First-principles data

Cd2Hg3S3Se2 [Imm2] by Stillinger-Weber (force field) → volume 26.1 Å3/atom
ordered AlP0.8Sb0.2 [I-4, No. 82] by DFT-HSE06 → volume 22.0 Å3/atom